Pd₂Si in P-62m, No. 189, C at a vacancy trap on the Pd sublattice, minimum-energy site among the crystallographically distinct Pd positions; r²SCAN (remark: not checked against measurements); log10 of the vacancy-to-host-atom ratio at which half of the carbon is trapped at 100 °C: -4.2; log10 of the vacancy-to-host-atom ratio at which half of the carbon is trapped at 400 °C: -2.8; log10 of the vacancy-to-host-atom ratio at which half of the carbon is trapped at 800 °C: -2.2
RuTi in Pm-3m, No. 221, C at a vacancy trap on the Ru sublattice; r²SCAN (remark: not checked against measurements); log10 of the vacancy-to-host-atom ratio at which half of the carbon is trapped at 100 °C: -14.1; log10 of the vacancy-to-host-atom ratio at which half of the carbon is trapped at 400 °C: -8.1; log10 of the vacancy-to-host-atom ratio at which half of the carbon is trapped at 800 °C: -5.3
Ti₅Si₃ in P6₃/mcm, No. 193, C at a vacancy trap on the Si sublattice; r2SCAN+rVV10 on rescaled r2SCAN geometries (remark: not checked against measurements); log10 of the vacancy-to-host-atom ratio at which half of the carbon is trapped at 100 °C: -4.9; log10 of the vacancy-to-host-atom ratio at which half of the carbon is trapped at 400 °C: -3.3; log10 of the vacancy-to-host-atom ratio at which half of the carbon is trapped at 800 °C: -2.5